Simulation summary

- bare Co(0001), Cl atom (in Cl4Mo; bonded to Mo, and to 2 Co of the surface) of reacted MoCl5 (split into Cl4Mo (on Co) and Cl (on Co)), coverage 1.19 per nm²: r²SCAN ΔSCF on r²SCAN+rVV10 geometries (remark: not checked against measurements; other products may be lower) Cl 2p3/2 core-electron binding energy shift (ΔCEBE) relative to Cl bound to H in an isolated HCl molecule once the adsorbate-free substrate's work function is added -3.75 eV, initial-state term of ΔE_B(Cl 2p3/2) relative to Cl attached to H in HCl gas, after adding the work function Φ of the adsorbate-free surface 0.52 eV, Cl 2p3/2 core-level shift minus its initial-state part, both relative to Cl bonded to H in gas-phase HCl and with the adsorbate-free surface work function added -4.27 eV